potassium trichloride (KCl3) [No. 2] by HSE06 → calculated E_g (direct) 4.032 eV
titanium monoaluminide (TiAl) [No. 51] by EAM (force field) → V/N 17 Å³ per atom
strontium aluminum niobate (Sr2AlNbO6) [No. 225] by vdW-DF3-opt1 → calculated widest band gap in the vicinity of the Fermi level 3.057 eV, calculated electronic gap between occupied and empty levels 3.057 eV
Sc7In [Fm-3m], neutral Sc vacancy (next to 12 Sc), 32-atom cell by PBEsol → electronic density of states near the Fermi level (within about 0.4 eV) 1.711 states/eV per atom
Ag3Br2Cl2 [No. 2] by LDA (remark: doubtful: it includes the strain energy of another functional's geometry) → ΔH_f -0.5 eV atom⁻¹
KTlAu2Te2 [P-3m1], (11-20) surface, 4.7 Å film by PBEsol → ionisation energy 3.9 eV
Ba6CaMg, (100)-oriented film, ~10 Å slab cut parallel to {110} of the tetragonal parent structure, with Eu occupying the outermost Ca sites by PBEsol → electronic density of states near the Fermi level (within about 0.2 eV) 1.598 states/eV per atom, spin polarization around the Fermi energy 4.13 %, largest atomic spin magnetic moment 7.273 μ_B
ScPt4Al3 [R-3m], neutral Sc vacancy, 32-atom cell by r²SCAN → electronic density of states near the Fermi level (within about 0.4 eV) 0.326 states/eV per atom
Zn2HgSe3 [No. 1] by PET-OMat-S+D3(BJ) (machine-learned potential) → Debye temperature Θ_D from the average sound velocity 215.7 K
AgInTe2 [I-42d] by SOGGA → G_VRH 14.42 GPa, aggregate Young's modulus Y (VRH) 39.19 GPa, elastic stiffness coefficient c11 57.69 GPa, elastic stiffness coefficient c12 40.30 GPa, elastic stiffness coefficient c13 40.47 GPa, elastic stiffness coefficient c33 57.74 GPa
Ba2YAg3Bi4 [P-4m2], neutral Y-on-Ba antisite, 30-atom cell, from the pure elements by r2SCAN+SOC (remark: doubtful: it includes the strain energy of another functional's geometry) → ΔE_f 1.9 eV
ordered WS0.5Se1.5 [No. 25], neutral missing tungsten atom (V_W) (site 3 of 4), 24-atom host supercell by M05-2X (remark: doubtful: the moment doesn't fit the electron count, so bands are partly filled on this k-mesh) → calculated electronic gap between occupied and empty levels 0.000 eV, total spin magnetic moment of the cell 1 μ_B, largest atomic spin magnetic moment 0.340 μ_B